DFT results

Compound	Symmetry	Theory	Average Zn-site bond length (4 nearest neighbors) [Å]
ZnHg₂S₃	Cc	r²SCAN	2.342
MgCd2ZnS4	Pm	r²SCAN	2.378